First-principles data

Al5 Co1 Y1 in P4/mmm (+1% uniaxial strain along [100]) was studied in MACE-MPA-0 (machine-learned potential), where its cell volume per atom equals 17.3 Å³ per atom. Al3 Pb1 Ta2 in Fmmm was studied in PET-MAD-S 1.6 (machine-learned potential) (remark: without LO-TO splitting), where its top zone-centre optical mode equals 334 cm^-1. C2 Hf1 Sn3 Zr4 in Fmmm was studied in DFT (r2SCAN), where its electronic density of states near the Fermi level (within about 0.2 eV) equals 0.718 states/eV per atom. Within HISS, Au3NbSe3Te in R3m is found to have a cell volume per atom of 28.8 Å³ per atom. Within DFT-PBEsol, Cl6 Mo1 Na1 in R-3 is found to have a unit cell dimension a of 6.306 angstrom, a unit cell dimension c of 17.29 angstrom, a density ρ of 2.774 g/cm³ and a mean NN distance of 2.384 angstrom. Within MACE-MPA-0 (machine-learned potential), Co2 Hf1 Zn1 Zr1 in Imm2 (+1.5% uniaxial strain along [010]) is found to have an energy difference ΔE with respect to the unstrained lattice of 1.604 meV atom⁻¹ and a uniaxial stress (tension positive) of 2.147 GPa. C1 Ge3 in C2/m was studied in hybrid DFT (HSE06), where its calculated band-gap energy equals 0.00 eV. Ba4 Ca1 Te5 in I4/mmm was studied in DFT-PBEsol (remark: doubtful), where its average electron effective mass equals 0.36 m_0. Br2 Cl4 Cs1 In1 Zn1 in C2 was studied in hybrid DFT (HSE06), where its calculated band-gap energy equals 4.63 eV. CdZn4Te5 in R3m was studied in PBEsol+D3, where its calculated band-gap energy equals 1.08 eV. Within M06, Hf2 N3 Na1 in P-3m1 (-0.5% biaxial strain in the (0001) plane) is found to have a calculated direct gap Eg,dir of 4.537 eV. Within DFT (r2SCAN), As1 Mo1 P1 in Cmc2₁ (-0.75% biaxial strain in the (001) plane) is found to have a first-shell P bond distance (max.) of 2.489 angstrom and an ε⊥ (normal to the (001) plane) of 0.519 %. Al5 As5 Ga1 N1 in P3m1 was studied in DFT (r2SCAN), where its calculated direct gap Eg,dir equals 0.328 eV. Within OFR2, Pb4 S3 Te1 in Amm2 is found to have a calculated direct gap Eg,dir of 0.370 eV. Within DFT (r2SCAN), Ag3 Nb1 Se4 in P-43m is found to have a cell volume per atom of 29.8 Å³ per atom. Within DFT (r2SCAN), L12 NbRu₃ (-2.4% biaxial strain in the (111) plane, other dimensions held) (remark: without LO-TO splitting) is found to have a top zone-centre optical mode of 238 cm^-1. Within N12, Hf2 S1 Se1 Sn2 in P4mm is found to have an elastic stiffness constant C44 of 14.29 GPa, a Hill-averaged Poisson ratio of 0.349, an isotropic aggregate VP of 4.093 km s⁻¹, a transverse sound velocity vt of the polycrystalline aggregate of 1.969 km s⁻¹ and an elastic-constant Debye temperature TD of 242.5 K. F2 Fe1 O2 Sr2 in I4/mmm was studied in hybrid DFT (HSE06), where its polycrystalline shear modulus in the Voigt-Reuss-Hill approximation equals 48.76 GPa, its Young's modulus (Voigt–Reuss–Hill average) equals 125.0 GPa, its elastic stiffness constant C11 equals 177.2 GPa, its elastic stiffness constant C12 equals 106.7 GPa, its elastic stiffness constant C13 equals 43.86 GPa and its elastic stiffness constant C33 equals 141.1 GPa. Within PET-MAD-S 1.6 (machine-learned potential), S8 Sn3 Zr1 in R-3m is found to have a lowest zone-centre optic mode frequency (negative when imaginary) of 56.23 cm^-1, a mean phonon thermal conductivity κph at a temperature of 300 K of 5.082 W/(m·K), an in-plane (⊥ c) lattice thermal conductivity at 300 K of 4.571 W/(m·K), a lattice thermal conductivity in the c direction at 300 K of 6.104 W/(m·K) and an average κL at 300 K (isotopically pure) of 5.148 W/(m·K). Hf2 Se3 Te1 in P3m1 (-2.25% uniaxial strain along [1-100], other dimensions held) was studied in r2SCAN+D3(BJ), where its calculated band-gap energy equals 0.00 eV. Within DFT-PBEsol, YTi2InC in P4/mmm (on the lattice of ScTi2InC) is found to have an out-of-plane (c-axis) ρλ product of 15.06 10⁻¹⁶ Ω m². Within PET-OMAD-S (machine-learned potential), Mg1 O2 Zn1 in P4/mmm (-1% uniaxial strain along [110]) is found to have an energy difference ΔE with respect to the unstrained lattice of 0.597 meV atom⁻¹ and a uniaxial stress (tension positive) of -2.038 GPa. Cu1 Ga2 Li1 Se4 in I-4 (+1.5% uniaxial strain along [110]) was studied in DFT (r2SCAN), where its energy difference ΔE with respect to the unstrained lattice equals 1.018 meV atom⁻¹ and its uniaxial stress (tension positive) equals 0.959 GPa. Within hybrid DFT (HSE06), Ca1 Ir6 La1 Ti4 in I4/mmm is found to have a calculated band-gap energy of 0.00 eV. BaSrSbF in P4/nmm was studied in r2SCAN+D4, where its lowest zone-centre optic mode frequency (negative when imaginary) equals 33.06 cm^-1. Within PET-OMAD-S (machine-learned potential), Ag1 Ba1 Cd1 Ge2 in I-4m2 is found to have a heat of formation of -0.39 eV atom⁻¹. Ag1 Cu1 In2 Se4 in I-4 (+3% shear strain between [001] and [100]) was studied in PET-OMAD-S (machine-learned potential), where its energy difference ΔE with respect to the unstrained lattice equals 1.651 meV atom⁻¹ and its shear component of the stress tensor equals 0.698 GPa. Al1 In2 Mg1 in I-4m2 (+1.5% biaxial strain in the (001) plane) was studied in MACE-MPA-0 (machine-learned potential), where its energy difference ΔE with respect to the unstrained lattice equals 1.425 meV atom⁻¹ and its average in-plane stress (tensile positive) equals 0.656 GPa. Be1 Cd3 Se1 Te3 in Pmm2 was studied in GW (G0W0 from r2SCAN), where its calculated direct gap Eg,dir equals 1.817 eV. Within DFT-PBEsol, Al1 Ba1 Pt1 Sn2 in Imm2 is found to have a bulk modulus B0 of 72 GPa. Within hybrid DFT (HSE06), Ag3 Al1 B8 in P6/mmm (on the lattice of Mg3AlB8) is found to have a calculated band-gap energy of 0.00 eV. Ge4 Sc3 Y1 in Cm was studied in DFT-PBEsol, where its heat of formation equals -0.90 eV atom⁻¹.